Computed values

Ag₅Ge (C2/m, no. 12) by PBEsol -> volume 16.7 A^3/atom
CoV3P4 (Pm) by r²SCAN -> crystallographic density Dx 5.406 g/cm³, avg. NN distance rNN 2.311 Å, a 5.337 Å, lattice parameter b 3.208 Å, c 6.022 Å, cell angle beta (conventional cell) 90.59 degrees
CsRbLiSb (P2₁/m, no. 11) by r²SCAN -> theoretical band gap Eg 1.38 eV
NbWS₄ (Cm, no. 8) by GFN1-xTB (tight binding) -> theoretical band gap Eg 0.00 eV
MgSnO₃ (Cmcm, no. 63) by SevenNet-0 (machine-learned potential) -> E_f -1.99 eV/atom
HfZrNi4 (F-43m) by SevenNet-l3i5 (machine-learned potential) -> E_f -0.45 eV/atom
Co₃PdNi₄ (Pmm2, no. 25) by EAM (force field) -> volume 11.6 A^3/atom
SnWO5 (C2), +3% uniaxial strain along [010], other dimensions held by HSE06 -> theoretical minimum direct band gap 4.003 eV